Formula; System; Theory; Remark; Result
diffusion of S along the coincidence interface between Rh(111) and N-terminated TiN(111); 16:13 coincidence cell, rotation angle 13.9°, TiN strained by -0.4% and -0.4%; r2SCAN meta-GGA; "this method missed its lab check; an idealized interface"; "relative energy of substitutional S, referenced to the most stable S state there 0.00 eV; energy of the S–vacancy pair on the Rh lattice sites above the S ground-state configuration there 0.09 eV"
S diffusion along the coincidence-site-lattice interface between Ir(111) and O-terminated α-quartz SiO2(0001); 13:4 coincidence cell, rotation angle 13.9°, SiO2 strained by -0.4% and -0.4%; RPBE; "the same calculation in r2SCAN missed its lab check; an idealized interface"; "relative energy of substitutional S, referenced to the most stable S state there 0.42 eV; energy of the S–vacancy pair on the Ir lattice sites above the S ground-state configuration there 0.00 eV; energy of the S interstitial/interstitialcy relative to the lowest-energy S configuration there 0.21 eV"
S diffusion along the coincidence interface between Ir (111) and the Al-terminated (0001) face of α-Al2O3; 3:1 coincidence cell, rotation angle 30°, Al2O3 strained by -1.1% and -1.1%; DFT (PBEsol); "the same calculation in r2SCAN missed its lab check; an idealized interface; the cell's two interfaces act on each other across the thin layer"; "relative energy of substitutional S, referenced to the most stable S state there 0.00 eV; energy of the S–vacancy pair on the Ir lattice sites above the S ground-state configuration there 0.30 eV; energy of the S interstitial/interstitialcy relative to the lowest-energy S configuration there 1.36 eV"
S diffusion in Rh (bulk); -; RPBE; the same calculation in r2SCAN missed its lab check; "relative energy of substitutional S, referenced to the most stable S state there 0.00 eV; energy of the S–vacancy pair on the Rh lattice sites above the S ground-state configuration there 1.11 eV; energy of the S interstitial/interstitialcy relative to the lowest-energy S configuration there 0.73 eV"